HSEsol run on Ta6WSi (Pm-3) finished: V/N = 16.9 Å^3/atom
GW (G₀W₀@r2SCAN) run on Mg3HgS2Se2 (R3m), on the lattice of Cd3HgS2Se2 finished: computed lowest direct bandgap = 2.104 eV
DFT (PBEsol) run on hexagonal BaAuSn (P6_3/mmc) finished: speed of sound (shear waves, polycrystal) = 1.404 km/s, Debye temperature derived from elastic moduli = 149.9 K
DFT (PBEsol) run on TaPd5Si (P4/mmm) finished: single-crystal elastic constant C33 = 300.7 GPa, single-crystal elastic constant C44 = 63.83 GPa, VRH Poisson's ratio = 0.370, polycrystalline longitudinal sound velocity = 4.979 km/s, speed of sound (shear waves, polycrystal) = 2.261 km/s, Debye temperature derived from elastic moduli = 307.8 K